Calculated properties

We ran HSE06 ΔSCF on r2SCAN+rVV10 geometries on a surface Ti atom (bonded to 5 O, and to F of the adsorbate; 0.8 Å below the adsorbate-free surface's top heavy atom) beside intact adsorbed BF3 on clean anatase TiO2(101) (coverage = 0.86/nm2) (remark: its lab check passed, but had no case like this; less sure for a transition metal in a compound) and found that its Ti 2p3/2 binding energy shift relative to the substrate peak is 0.27 eV.
When a surface Ti atom (bonded to H and 5 N; 0.1 Å above the adsorbate-free surface's top heavy atom) beside the adsorbed product of the step BH3 → BH2* + H* on clean TiN(100) surface (coverage = 0.86/nm2) is calculated with PBEsol ΔSCF on r2SCAN+rVV10 geometries (remark: its lab check passed, but had no case like this; the product may have lower forms), the Ti 2p3/2 binding energy shift relative to the substrate peak is 0.08 eV.